Crystal & Symmetry & Functional & Result \\
\hline
AuCaPdSr & Amm2 & r2SCAN meta-GGA & ⟨V_Bader⟩(Sr) 19.9 Å3; ⟨V_Bader⟩(Ca) 15.6 Å3; ⟨V_Bader⟩(Pd) 34.2 Å3; ⟨V_Bader⟩(Au) 35.5 Å3 \\
Mg2ScSe3 & C2/m & r2SCAN meta-GGA & ⟨V_Bader⟩(Mg) 6.1 Å3; ⟨V_Bader⟩(Sc) 11.9 Å3; ⟨V_Bader⟩(Se) 33.7 Å3 \\
La5As4Te & C2/m & r2SCAN+rVV10 & ⟨V_Bader⟩(La) 23.3 Å3; ⟨V_Bader⟩(As) 36.1 Å3; ⟨V_Bader⟩(Te) 41.1 Å3 \\
C4H6NiO6 & P21/c & r2SCAN+U+rVV10 & ⟨V_Bader⟩(Ni) 8.8 Å3; ⟨V_Bader⟩(H) 4.2 Å3; ⟨V_Bader⟩(C) 6.3 Å3; ⟨V_Bader⟩(O) 14.4 Å3 \\
Pt4Rh4Sb & I4/mmm & r2SCAN meta-GGA & ⟨V_Bader⟩(Rh) 14.1 Å3; ⟨V_Bader⟩(Pt) 16.1 Å3; ⟨V_Bader⟩(Sb) 14.2 Å3 \\
GaIn2La6 & P-62m & r2SCAN meta-GGA & ⟨V_Bader⟩(La) 30.1 Å3; ⟨V_Bader⟩(In) 42.1 Å3; ⟨V_Bader⟩(Ga) 35.4 Å3 \\
AgAu3Cu & C2/m & r2SCAN meta-GGA & ⟨V_Bader⟩(Cu) 11.7 Å3; ⟨V_Bader⟩(Ag) 15.3 Å3; ⟨V_Bader⟩(Au) 18.6 Å3 \\
CeFeSi & P4/nmm & r2SCAN meta-GGA & ⟨V_Bader⟩(Ce) 23.2 Å3; ⟨V_Bader⟩(Fe) 13.2 Å3; ⟨V_Bader⟩(Si) 20.2 Å3 \\
Cr2Eu5O12 & C2/m & r2SCAN meta-GGA & ⟨V_Bader⟩(Eu) 15.2 Å3; ⟨V_Bader⟩(Cr) 6.6 Å3; ⟨V_Bader⟩(O) 13.7 Å3 \\
Co2MnSe6 & C2/m & r2SCAN+rVV10 & ⟨V_Bader⟩(Co) 10.0 Å3; ⟨V_Bader⟩(Mn) 9.9 Å3; ⟨V_Bader⟩(Se) 24.1 Å3 \\
Na3NpO4(OH)2·6H2O & C2/c & r2SCAN+rVV10 & ⟨V_Bader⟩(Na) 8.4 Å3; ⟨V_Bader⟩(Np) 13.6 Å3; ⟨V_Bader⟩(O) 17.3 Å3; ⟨V_Bader⟩(H) 1.9 Å3 \\
Sr4AuSn & C2/c & r2SCAN meta-GGA & ⟨V_Bader⟩(Sr) 28.1 Å3; ⟨V_Bader⟩(Au) 54.7 Å3; ⟨V_Bader⟩(Sn) 69.6 Å3 \\